Formula & Space group & System & Functional & Remark & Result \\
\hline
the reaction SiH3CH3* → CH3* + SiH3* on Co/Si-terminated CoSi(100) precovered with 1.9 (EtCp) per nm² & - & 1.56 nm² cell & harmonic transition-state theory on rev-vdW-DF2 & this method missed its lab check on clean surfaces' barriers & log10 of the backward rate constant in s⁻¹ (300 °C, per site at unit coverages) 3.2; log10 of the reaction probability per collision from the gas (300 °C, if the layer doesn't block it) -2.5 \\
monoclinic (P21/c) ZrO2 with Ca on 6.25% of the cation sites and compensating vacancies on 3.12% of the O sites & - & clamped to the polar phase's (001) plane at 0% biaxial strain, in its own lowest orientation, one quasi-random Zr30Ca2O62 cell & HSE06 on r2SCAN+rVV10 geometries & not checked against measurements & calculated band gap (counting any defect levels) 4.97 eV \\
ordered ZnSe$_{0.25}$S$_{0.75}$ & P$\bar{4}$3m & Ag on the Zn site, atomically ordered alloy & HSE06 & less sure for a partly filled d or f shell; the host's gap may be too narrow & transition level above valence band (0/-1) 0.65 eV; transition level below conduction band (0/-1) 2.38 eV \\
a shorted capacitor of polar (Pca21) Hf0.5Zr0.5O2 (111) between Pt(111) electrodes & - & 6 cation planes thick, ordered alloy, fcc Pt strained to fit the film, abrupt single-domain model, polarization counted from cubic fluorite, with 1/2 H added for each outermost cation at its top interface, polarized toward the top interface & r2SCAN+rVV10 & not checked against measurements; an electrode reconstructed; an electrode reconstructed in the reference capacitor; includes any change in the interface's reconstruction & energy change from the stoichiometric interface (relative to H2 at 0 K, uncorrected) -0.07 eV per H added \\
HfSi$_{2}$ & Cmcm & freestanding 2.43 nm (010) film, 16 atomic planes, Si termination top and bottom, bulk-truncated d$_{12}$(Si–Hf) = 2.10 Å, 300 K, I ∥ [001] & r2SCAN & not checked against measurements & ballistic conductance per width 13.8 G₀/nm; ballistic conductance per cross-sectional area 0.440 ×10¹⁵ S/m²; ratio to the bulk's ballistic conductance per area 1.05; ratio to the bulk's conductivity (at the same constant relaxation time) 0.986 \\
bixbyite In2O3 & Ia-3 & P on O's site, charge +1, P relaxed off the site & HSE06 (partly with r2SCAN force constants) + T-matrix & not checked against measurements; the defect's scattering is probably a little low; a charged defect's resonance can depend on the cell's size & lowest resonant phonon-scattering frequency (sharp or broad, from the scattering phase shifts) 4.0 THz \\
reaction Ru(CH2CHCHCH2)(PhEt)* → Ru(CH2CHCHCH)(PhEt)* + H* on Ru(10-15) precovered with 5.9 O per nm² & - & 1.69 nm² cell, PhEt: ethylbenzene & r2SCAN+rVV10//rev-vdW-DF2 & the same calculation in rev-vdW-DF2 missed its lab check on clean surfaces' barriers; the layer rearranges into a higher form than its reference, and a lower one may exist; the search may have missed a lower arrangement of the layer & activation barrier from the adsorbed reactant 0.43 eV; energy of the transition state relative to the gas-phase reactant -2.88 eV \\
the reaction Rh(EtCp)(chd)* → Rh(cyclo[CH2CHCHCHCHCH])(EtCp)* + H* on Rh(211) precovered with 7.9 O per nm² & - & 1.78 nm² cell, chd: 1,3-cyclohexadiene & harmonic transition-state theory on r2SCAN+rVV10//rev-vdW-DF2 & the same calculation in rev-vdW-DF2 missed its lab check on clean surfaces' barriers; the layer rearranges into a higher form than its reference, and a lower one may exist; the slab's lower magnetic state isn't used; may be too fast, as any rise to the separated fragments isn't counted & log10 of the reaction probability per collision from the gas (300 °C, if the layer doesn't block it) 0.0 \\